Calculated properties

Ta4Nb3Ru (P4/mmm) by r2SCAN meta-GGA → partial DOS of Ta 5d states at E_F per eV and Ta atom 0.76, partial DOS of Nb 4d states at E_F per eV and Nb atom 0.94, partial DOS of Ru 4d states at E_F per eV and Ru atom 0.47
TaSi (Immm) by r2SCAN meta-GGA → partial DOS of Ta 5d states at E_F per eV and Ta atom 0.23, partial DOS of Si 3p states at E_F per eV and Si atom 0.033
Pd3S4 (Fd-3m) by r2SCAN meta-GGA → partial DOS of Pd 4d states at E_F per eV and Pd atom 0.25, partial DOS of S 3p states at E_F per eV and S atom 0.26
Ba3Ag2N (C2/c) by r2SCAN meta-GGA → partial DOS of Ba 5d states at E_F per eV and Ba atom 0.49, partial DOS of Ag 4d states at E_F per eV and Ag atom 0.013, partial DOS of N 2p states at E_F per eV and N atom 0.15
BaBePuN3 (P21/m) by r2SCAN meta-GGA → partial DOS of Ba 5d states at E_F per eV and Ba atom 0.030, partial DOS of Pu 6d states at E_F per eV and Pu atom 0.038, partial DOS of Pu 5f states at E_F per eV and Pu atom 0.58, partial DOS of N 2p states at E_F per eV and N atom 0.065
La5ZnSn3 (P63/mcm) by r2SCAN meta-GGA → partial DOS of La 5d states at E_F per eV and La atom 0.98, partial DOS of La 4f states at E_F per eV and La atom 0.091, partial DOS of Zn 3d states at E_F per eV and Zn atom 0.005, partial DOS of Sn 5s states at E_F per eV and Sn atom 0.015, partial DOS of Sn 5p states at E_F per eV and Sn atom 0.19
YZrRu4 (F-43m) by r2SCAN meta-GGA → partial DOS of Y 4d states at E_F per eV and Y atom 0.15, partial DOS of Zr 4d states at E_F per eV and Zr atom 0.29, partial DOS of Ru 4d states at E_F per eV and Ru atom 0.65
MgPtTe (F-43m) by r2SCAN meta-GGA → partial DOS of Pt 5d states at E_F per eV and Pt atom 0.068, partial DOS of Te 5s states at E_F per eV and Te atom 0.031, partial DOS of Te 5p states at E_F per eV and Te atom 0.15
MgAgAuIn (F-43m) by r2SCAN meta-GGA → partial DOS of Ag 4d states at E_F per eV and Ag atom 0.031, partial DOS of Au 5d states at E_F per eV and Au atom 0.054, partial DOS of In 5s states at E_F per eV and In atom 0.071, partial DOS of In 5p states at E_F per eV and In atom 0.41
YMg8Ni4 (I4/mmm) by r2SCAN meta-GGA → partial DOS of Y 4d states at E_F per eV and Y atom 1.42, partial DOS of Ni 3d states at E_F per eV and Ni atom 0.44
Hf2PdGa (P4/mmm) by r2SCAN meta-GGA → partial DOS of Hf 5d states at E_F per eV and Hf atom 0.92, partial DOS of Pd 4d states at E_F per eV and Pd atom 0.31, partial DOS of Ga 4s states at E_F per eV and Ga atom 0.013, partial DOS of Ga 4p states at E_F per eV and Ga atom 0.12
Sc3Ti4 (P63/m) by r2SCAN meta-GGA → partial DOS of Sc 3d states at E_F per eV and Sc atom 0.88, partial DOS of Ti 3d states at E_F per eV and Ti atom 0.78